Calculations on the (11-20) surface of TaNbC2 [P-6m2] (7.6 Å film) with PW91 yield an average DOS within approximately ±0.2 eV of the Fermi level of 0.409 states/eV per atom.

Calculations on the (100) surface of IrPdGe [P4/nmm] (3.9 Å film) with PBE yield an average DOS within approximately ±0.2 eV of the Fermi level of 0.921 states/eV per atom.